According to DFT-r2SCAN, a (010)-oriented Ba2Cu2FeF12 surface in #2 (terminated by a half layer of F over a half layer of F, a half layer of Fe, a half layer of F, a half layer of F and F) has a work function of 7.1 eV.
At the DFT-r2SCAN level, a (11-21)-oriented LaRh3Ga2 surface in #191 (terminated by LaRh2Ga2 over Rh) shows a work function of 3.9 eV.
At the DFT-r2SCAN level, the (0001) surface of Zr5Sn3P in P63/mcm (ending in Zr3Sn3 over Zr2P) shows a work function of 4.1 eV.
At the DFT-r2SCAN level, a (0001)-oriented Mg2Ga surface in #190 (terminated by Ga over 3 Mg) shows a work function of 3.4 eV.
According to DFT-r2SCAN, a (110)-oriented Ta3Ni2Si surface in #227 (terminated by a half layer of Ni over 2 Ta) has a work function of 4.0 eV.
At the DFT-r2SCAN level, a (110)-oriented FeNiP6 surface in #12 (terminated by a half layer of P over 2 P) shows a work function of 5.0 eV.
According to DFT-r2SCAN, a (001)-oriented Zr5Si2Te surface in #140 (terminated by Te over 2 Zr) has a work function of 3.9 eV.
According to DFT-r2SCAN, a (131)-oriented Sc6GeTe5 surface in #12 (terminated by Sc over Sc4GeTe5) has a work function of 3.4 eV.